DFT results

PBEsol run on Sb2Sn2Zn (#156) finished: density of states within about 0.2 eV of the Fermi energy = 0.464 states/eV per atom
PBEsol run on Ag8Pb (#139), using the Ag8Ga cell parameters finished: density of states within about 0.2 eV of the Fermi energy = 0.228 states/eV per atom
rSCAN run on Au2Nb (#191) finished: density of states within about 0.2 eV of the Fermi energy = 0.308 states/eV per atom, average electron speed at the Fermi level = 6.136 10⁵ m/s
r²SCAN run on Co2Mg3Y2 (#12) finished: density of states within about 0.2 eV of the Fermi energy = 0.684 states/eV per atom
rev-vdW-DF2 run on BiIn2SbTe6 (#8) finished: density of states within about 0.2 eV of the Fermi energy = 0.172 states/eV per atom
MS-B86bl run on Au3Cd4 (#139), using the Au3Ag4 cell parameters finished: density of states within about 0.2 eV of the Fermi energy = 0.247 states/eV per atom
SOGGA11 run on Mn4Pt5 (#139) finished: density of states within about 0.2 eV of the Fermi energy = 0.906 states/eV per atom, electron spin polarization in an energy window around E_F = 20.17 %, highest spin moment of any atom = 3.510 μ_B
WC run on Au4Mg3Nb (#123), (001) biaxial strain, ε = -1% (remark: doubtful: the k-mesh, or the interpolation on it, may be too coarse) finished: density of states within about 0.2 eV of the Fermi energy = 0.422 states/eV per atom
WC run on diniobium carbide (Nb2C) (#164) finished: density of states within about 0.2 eV of the Fermi energy = 0.473 states/eV per atom
PBEsol run on AlCuPt2 (#123) finished: density of states within about 0.2 eV of the Fermi energy = 0.184 states/eV per atom, average electron speed at the Fermi level = 6.044 10⁵ m/s
GAM run on Co3CuAl3 (R3m), +1.5% uniaxial strain along [0001] finished: density of states within about 0.2 eV of the Fermi energy = 0.697 states/eV per atom, electron spin polarization in an energy window around E_F = -54.99 %, highest spin moment of any atom = 1.898 μ_B
PBEsol run on TiAg5 (P4/mmm) finished: density of states within about 0.2 eV of the Fermi energy = 0.638 states/eV per atom, electron spin polarization in an energy window around E_F = -3.44 %, highest spin moment of any atom = 0.487 μ_B
rev-vdW-DF2 run on S2Te4V3 (#156) finished: density of states within about 0.2 eV of the Fermi energy = 0.876 states/eV per atom, electron spin polarization in an energy window around E_F = -9.66 %, highest spin moment of any atom = 0.704 μ_B
MS-PBEl run on manganese aluminum (MnAl) (#123), uniaxial strain ∥ [001]: -2.25%, transverse dimensions constant finished: density of states within about 0.2 eV of the Fermi energy = 0.477 states/eV per atom, average electron speed at the Fermi level = 5.107 10⁵ m/s, electron spin polarization in an energy window around E_F = -40.17 %, highest spin moment of any atom = 2.515 μ_B, energy relative to the unstrained structure = 4.950 meV/atom, axial stress under uniaxial loading (tensile positive) = -4.314 GPa [measured: unstrained MnAl (τ, P4/mmm): ordered moment = 1.94 μB (for Mn)]
MS-B86bl run on In4Pt (#229) (remark: doubtful) finished: density of states within about 0.2 eV of the Fermi energy = 0.526 states/eV per atom
rSCAN run on CoMn5 (#189), shear strain of +1.5% between the [0001] and [11-20] directions finished: density of states within about 0.2 eV of the Fermi energy = 1.172 states/eV per atom
r²SCAN run on Ga2NP3Sb2 (#156), using the Ga2Al2NP3 cell parameters finished: density of states within about 0.2 eV of the Fermi energy = 0.288 states/eV per atom
N12 run on Pd4InSn2Sb (Pmm2), on the lattice of Ni4InSn2Sb finished: density of states within about 0.2 eV of the Fermi energy = 0.345 states/eV per atom
r2SCAN+D3(BJ) run on MoNbS4 (#160), shear strain of +3% between the [11-20] and [1-100] directions finished: density of states within about 0.2 eV of the Fermi energy = 0.436 states/eV per atom, energy relative to the unstrained structure = 3.696 meV/atom, shearing stress = 2.145 GPa
PBEsol run on GdNiP2 (#129) finished: density of states within about 0.2 eV of the Fermi energy = 0.760 states/eV per atom, electron spin polarization in an energy window around E_F = -10.48 %, highest spin moment of any atom = 6.780 μ_B
HISS run on PPt5Sc (#123) finished: density of states within about 0.2 eV of the Fermi energy = 0.120 states/eV per atom
LDA run on CoCuRhW (#216), using the NbRhCoCu cell parameters finished: density of states within about 0.2 eV of the Fermi energy = 0.986 states/eV per atom, average electron speed at the Fermi level = 2.107 10⁵ m/s, highest spin moment of any atom = 0.000 μ_B
r2SCAN+SOC run on B19 TiPd (Pmma), +1% uniaxial strain along [001] finished: density of states within about 0.2 eV of the Fermi energy = 1.017 states/eV per atom, average electron speed at the Fermi level = 3.255 10⁵ m/s
optB88-vdW run on NbPtSnTe6 (#146) (remark: doubtful) finished: density of states within about 0.2 eV of the Fermi energy = 0.496 states/eV per atom